| crystal | case | theory | remark | moment on the Co solute atom [μ_B] |
|---|---|---|---|---|
| Co at the Σ7 (321)[-111] symmetric tilt grain boundary in bcc W | substituting for W, 1.06 solute atoms per nm² | DFT-LDA | the functionals differ on the solute's moment | 0.00 |
| substitutional Co on Al sites at the Σ3 (111)[11̄0] STGB in CsCl-structured NiAl | 3.52 solute atoms per nm² | GGA-PBEsol | - | 1.32 |
| Co substituting for Al at the Σ3 (111)[1-10] symmetric tilt grain boundary in CsCl-type RuAl | 6.49 solute atoms per nm² | GGA-PBEsol | - | 1.50 |
| Co-containing Σ7 (0001) CSL twist boundary in hcp Ru | substituting for Ru, 0.75 solute atoms per nm² | GGA-PBEsol | - | 0.68 |
| Co at the coherent twin boundary of a Σ3 (111)[11̄0] symmetric tilt bicrystal of fcc Cu | substituting for Cu, 1.51 solute atoms per nm² | DFT-LDA | the solute's site lies off the boundary plane | 0.99 |
| Co substituting for Si at the Σ3 (112)[1-10] symmetric tilt grain boundary in fluorite CoSi2 | 2.89 solute atoms per nm² | DFT-LDA | the functionals differ on the solute's moment | 0.00 |
| Co solute at the fcc Rh Σ7 (321)[1̄11] STGB | substituting for Rh, 1.23 solute atoms per nm² | GGA-PBEsol | - | 1.47 |
| Co substituting for Al at the (211) twin boundary in θ-CuAl2 | 1.36 solute atoms per nm² | GGA-PBEsol | may include another fault beside the boundary; the functionals differ on the solute's moment | 0.00 |
| Co substituting for Si at the (011) twin boundary in C54 TiSi₂ | 3.53 solute atoms per nm², with a the shortest axis and c the longest | r²SCAN | the functionals differ on the solute's moment | 1.41 |
| Co at the Σ5 (210)[001] symmetric tilt grain boundary in fcc Ir | substituting for Ir, 3.03 solute atoms per nm² | DFT-LDA | - | 1.13 |